Calculated properties

formula & system & theory & remark & result \\
\hline
gaseous LuH3 & name: lutetium trihydride & ωB97M-V//ωB97X-D3(BJ) & not checked against measurements & vertical ionization energy 9.74 eV; adiabatic ionization energy (the cation is rearranged) 7.73 eV; vertical electron affinity 0.31 eV; adiabatic electron affinity 0.69 eV; anion vertical detachment energy 0.87 eV \\
amorphous Al2O3 with 7.2 OH per nm² & reaction [C6H5N]H* + MoO2Br2 → [C6H5N]MoO2Br* + HBr at a full inhibitor layer of aniline (bound by aniline + OH* → C6H6N* + H2O; 4.5 per nm²), less one molecule per cell,, 1.11 nm² cell, gas at 10 Pa & transition-state theory on r²SCAN+rVV10 & not checked against measurements; one patch of a glass that a learned potential made; the slab has a lower form; with estimated vibrations & Arrhenius activation energy of the reaction from the adsorbed state (400 °C) 1.17 eV; log10 of the prefactor of the reaction from the adsorbed state in s⁻¹ (400 °C) 13.2; log10 of the rate constant of the reaction from the adsorbed state in s⁻¹ (400 °C) 4.5; log10 of the reverse rate constant in s⁻¹ (400 °C) 9.3; log10 of the reaction probability per collision (400 °C) -7.9 \\